Calculated properties

Crystal, Space group, Method, Lowest optical phonon at the zone centre (negative if imaginary) [cm⁻¹]
Y₂SbO₂, I4/mmm, DFT-LDA, 74.64